Simulation summary

Formula  Symmetry  System  Method  Mean atomic volume [Å³ per atom]
orthorhombic CFN  Imm2  -  HSE06+D3  17
tetragonal Hf8Zn  I4/mmm  at 2 GPa  GGA-PBEsol  20